crystal  space group  method  result
In4GaAs5  I-4  PET-OMat-S (machine-learned potential)  atomic volume 28.4 Å^3/atom
InAl4P5  I-4  SevenNet-l3i5 (machine-learned potential)  heat of formation -0.56 eV/atom